orthorhombic NiCo$_3$Fe$_4$ (Cmmm, No. 65), (001) in-plane biaxial strain of -0.5% | LDA | density of states within about 0.2 eV of the Fermi level: 0.937 states/eV per atom | spin polarisation near the Fermi level: -59.63 % | largest spin moment on one atom: 2.618 μB | energy relative to the unstrained cell: 0.742 meV/atom | mean in-plane stress, positive in tension: -2.061 GPa
Mo2Ru3 (P-3m1) | rSCAN | density of states within about 0.2 eV of the Fermi level: 0.938 states/eV per atom
Ta3WC2N2 (Cm), +2.4% biaxial strain in the (100) plane | PBEsol | density of states within about 0.2 eV of the Fermi level: 0.416 states/eV per atom | energy relative to the unstrained cell: 30.16 meV/atom | mean in-plane stress, positive in tension: 17.91 GPa
tetragonal Bi$_2$GaTl (P4/mmm, No. 123), 3 GPa | PBE (remark: doubtful) | density of states within about 0.2 eV of the Fermi level: 0.434 states/eV per atom
orthorhombic ordered PtGe$_{0.5}$Si$_{0.5}$ (Pmn2$_1$, No. 31) | PBE | density of states within about 0.2 eV of the Fermi level: 0.250 states/eV per atom
tetragonal Si$_2$GeC (P$\bar{4}$m2, No. 115), +0.8% uniaxial deformation along [110] | rSCAN | density of states within about 0.2 eV of the Fermi level: 0.176 states/eV per atom | mean Fermi velocity: 4.904 10⁵ m/s
cubic Fe$_5$Ti$_3$ (Im$\bar{3}$m, No. 229), (001) in-plane biaxial strain of -3% | PBEsol | density of states within about 0.2 eV of the Fermi level: 0.676 states/eV per atom | spin polarisation near the Fermi level: 38.46 % | largest spin moment on one atom: 2.306 μB | mean in-plane stress, positive in tension: -11.61 GPa
HfTaSnS6 (P3m1), at 1 GPa | PBE | density of states within about 0.2 eV of the Fermi level: 0.255 states/eV per atom
K2AuMnCl6 (P-3m1) | PBE | density of states within about 0.2 eV of the Fermi level: 0.466 states/eV per atom | spin polarisation near the Fermi level: 73.97 % | largest spin moment on one atom: 3.905 μB
orthorhombic ScGe$_2$BiO$_6$ (Amm2, No. 38) | PBEsol | density of states within about 0.2 eV of the Fermi level: 0.467 states/eV per atom
rhombohedral Ga$_2$PtIrSc$_4$ (R$\bar{3}$m, No. 166), (0001) biaxial strain, ε$_∥$ = +1.6%, ε$_⊥$ = 0 | PBE | density of states within about 0.2 eV of the Fermi level: 0.493 states/eV per atom
β-ZrSi (Cmcm) | r2SCAN | density of states within about 0.2 eV of the Fermi level: 0.269 states/eV per atom | mean Fermi velocity: 5.143 10⁵ m/s | shear modulus (Hill average): 96.57 GPa | Young's modulus (Hill average): 238.3 GPa | energy relative to the Pnma structure: 1.20 meV/atom | Poisson's ratio (Hill average): 0.234
trigonal Al$_2$NP (P3m1, No. 156) | r2SCAN+SOC | density of states within about 0.2 eV of the Fermi level: 0.230 states/eV per atom
rhombohedral ordered InAs$_{0.5}$Sb$_{0.5}$ (R$\bar{3}$m, No. 166), (10$\bar{1}$0) biaxial strain, ε$_∥$ = +2%, ε$_⊥$ = 0 | PBE | density of states within about 0.2 eV of the Fermi level: 0.563 states/eV per atom | energy relative to the unstrained cell: 7.537 meV/atom | mean in-plane stress, positive in tension: 2.159 GPa
fluorite-type Al$_2$Pt | PBE | density of states within about 0.2 eV of the Fermi level: 0.397 states/eV per atom | mean Fermi velocity: 9.954 10⁵ m/s
trigonal Sn$_2$CSi (P3m1, No. 156) | PW91+SOC | density of states within about 0.2 eV of the Fermi level: 0.167 states/eV per atom | mean Fermi velocity: 3.285 10⁵ m/s
rhombohedral Al$_2$Se$_2$Te (R$\bar{3}$m, No. 166) | PBE+D3(BJ) | density of states within about 0.2 eV of the Fermi level: 0.175 states/eV per atom
cubic Pt (Fm$\bar{3}$m, No. 225) | r2SCAN | density of states within about 0.2 eV of the Fermi level: 1.772 states/eV per atom | mean Fermi velocity: 4.293 10⁵ m/s | shear modulus (Hill average): 52.53 GPa | Young's modulus (Hill average): 148.1 GPa | elastic constant C11: 330.6 GPa | elastic constant C12: 243.3 GPa; vs experimental value: shear modulus = 61 GPa (fcc, commercial purity), Young's modulus = 168 GPa (fcc), C11 = 347 GPa (fcc), C12 = 250.7 GPa (cubic, single crystal)
hexagonal HfIn$_2$CdO$_6$ (P$\bar{6}$m2, No. 187) | PBEsol | density of states within about 0.2 eV of the Fermi level: 0.109 states/eV per atom
MnP-type FeAs (Pnma, No. 62) | PBEsol (remark: doubtful) | density of states within about 0.2 eV of the Fermi level: 0.342 states/eV per atom
1T-TaS2 (P-3m1) | optB88-vdW | density of states within about 0.2 eV of the Fermi level: 0.536 states/eV per atom | mean Fermi velocity: 4.938 10⁵ m/s
NbW (Pm-3m) | rVV10 | density of states within about 0.2 eV of the Fermi level: 0.668 states/eV per atom | mean Fermi velocity: 7.290 10⁵ m/s
orthorhombic W$_3$GeV$_5$ (Fmm2, No. 42) | WC | density of states within about 0.2 eV of the Fermi level: 1.034 states/eV per atom
MnPdCoPt5 (Pmm2), on the lattice of MnPdCoNi5 | PBE | density of states within about 0.2 eV of the Fermi level: 1.075 states/eV per atom | spin polarisation near the Fermi level: 27.21 % | largest spin moment on one atom: 2.139 μB